Simulation summary

| crystal | space group | case | method | result |
|---|---|---|---|---|
| Ba15SrBi8Al8O48 | F-43m | - | r²SCAN | calculated VBM–CBM gap 0.3 eV |
| trigonal yttrium silver selenide YAgSe$_2$ | #156 | - | r²SCAN | B$_0$ 57 GPa |
| trigonal yttrium zirconium nitride YZr$_2$N$_3$ | #164 | - | r²SCAN | B$_0$ 231 GPa |
| InGa4N5 | I-4m2 | - | r²SCAN | ΔE$_f$ -0.5 eV atom⁻¹ |
| orthorhombic NbMg$_2$O$_2$F$_3$ | #31 | temperature: 300 | Boltzmann equation in PET-MAD, on a structure that the potential relaxed and DFT didn't | mean LTC at 300 K (phonon Boltzmann equation, machine-learned force field) 11.43 W/(m·K); lattice thermal conductivity (LTC) along the highest-LTC direction, MLFF-based BTE, 300 K 21.57 W/(m·K); Boltzmann-transport lattice thermal conductivity κ$_l$ along the poorest-conducting direction at 300 K from a machine-learned force field 2.60 W/(m·K); ratio of largest to smallest principal lattice thermal conductivity at 300 K from the phonon Boltzmann equation with a machine-learnt potential 8.30; average isotopically pure lattice thermal conductivity at 300 K (BTE, machine-learning potential) 11.53 W/(m·K); average fractional linewidth Γ/ω at T = 300 K from the phonon BTE with an ML potential 1.19 % |
| delafossite CuRhO2 | R-3m | temperature: 300 | Boltzmann equation in r²SCAN+U | κ$_l$,avg at T = 300 K from r²SCAN+U 72.1 W/(m·K); lattice thermal conductivity along the least conductive direction at 300 K (BTE, r2SCAN+U) 66.99 W/(m·K); ratio of maximum to minimum directional lattice thermal conductivity at 300 K from the Boltzmann transport equation with r2SCAN+U 1.11; r2SCAN+U BTE mode-averaged phonon linewidth normalized by frequency at 300 K 0.61 %; off-diagonal share of the phonon thermal conductivity at 300 K in an r2SCAN+U BTE calculation 0.10 % |
| cubic tantalum iridium silicide TaIrSi | #216 | - | r²SCAN+rVV10 | crystal density 12.95 g/cm3; energy relative to competing phases 78 meV atom⁻¹; cohesive energy 7.72 eV atom⁻¹ |
| tetragonal MgAg$_2$GeO$_4$ | #82 | - | TASK | calculated E$_g$,dir^TASK − E$_g$,fund^TASK 0.17 eV |